First-principles data

LaZn2GaAl, (100) film, about 10 Å thick ({100} on the underlying tetragonal axes), with Sn for the outermost Al by DFT-PBEsol -> density of states N(E) averaged over approximately EF ± 0.2 eV 0.488 states/eV per atom
orthorhombic tantalum vanadium germanide (TaV2Ge6) [C222], (001) facet, 19.8 Å film by DFT-r2SCAN -> density of states N(E) averaged over approximately EF ± 0.2 eV 0.475 states/eV per atom, DOS spin polarization near EF 14.85 %, maximum local spin moment 2.047 μ_B
MgZrPdCu [F-43m], (110) surface, 13.6 Å film by optB88-vdW -> density of states N(E) averaged over approximately EF ± 0.2 eV 0.787 states/eV per atom
(10-10) hexagonal intermetallic CrRh2 surface [P6_3/mmc], 4.6 Å film by GAM (remark: doubtful) -> density of states N(E) averaged over approximately EF ± 0.2 eV 1.359 states/eV per atom, DOS spin polarization near EF 2.63 %, maximum local spin moment 2.788 μ_B